Computed values

[one-shot HSE06 on r2SCAN+rVV10 orbitals and geometries] a free-standing (011) film of 6 cation layers cut from monoclinic (P21/c) ZrO2, bare (remark: this method missed its lab check; the k-mesh can miss a band edge): ionisation energy (from the bulk band edge, mean of both faces) = 7.00 eV